DFT results

[ωB97X-D3(BJ)] exit-channel complex of the gas-phase GaF3 + BCl3 → GaClF2 + BCl2F ligand exchange, 2S+1 = 1: interatomic distance R(Ga-F) for the bond cleaved during the reaction = 4.72 angstrom, Mayer bond order (MBO) of the Ga–F bond cleaved during the reaction = 0.00, interatomic distance R(B-Cl) for the bond cleaved during the reaction = 4.22 angstrom, Mayer bond order (MBO) of the B–Cl bond cleaved during the reaction = 0.00, Ga–Cl distance (bond formed in the reaction) = 2.11 angstrom, Mayer bond order (MBO) of the Ga–Cl bond created during the reaction = 1.15
[ωB97X-D3(BJ)] gaseous GaF2(NH2)⁻, doublet, anion of: amidodifluorogallium: center-to-ligand Ga-F separation = 1.836 angstrom, interatomic distance d(Ga-N) = 1.924 angstrom, F–Ga–F valence angle = 108 °, angle between the Ga–F and Ga–N bonds = 107 °
[ωB97X-D3(BJ)] gaseous GaF⁺, doublet, cation of: gallium monofluoride: interatomic distance d(Ga-F) = 1.707 angstrom